{"compound": "B1 La1 Si2 Tc2", "space_group": "P4/mmm, tetragonal", "method": "r2SCAN", "mean imaginary dielectric constant ε₂ due to interband transitions at wavelengths of 800 to 2500 nm": 33}